Simulation summary

| Crystal | Case | Method | Result |
|---|---|---|---|
| second intermediate of In-As bond breaking in the aqueous etching of InAs by HF (modeled with the In(OH)2(H2O)-AsH2 cluster) | 3 further explicit waters, etchant at 1 mol/L, a path on which the metal first binds the new group; at this point: with the bond whole and a new group other than water on the metal | B3LYP-D4/C-PCM | In-As distance (bond to the leaving group) 2.772 Å; In-F distance (new bond) 2.062 Å; angle between the new bond and the bond to the leaving group 91 degrees |
| first activated complex in the rupture of the In-As bond of the InAs model cluster In(OH)2(H2O)-AsH2 by H2O in aqueous medium | 3 further explicit waters, in pure water, hydrolysis; at this point: H transfer | B3LYP-D4/C-PCM | In-As distance (bond to the leaving group) 2.600 Å; magnitude of the imaginary frequency 992 cm-1 |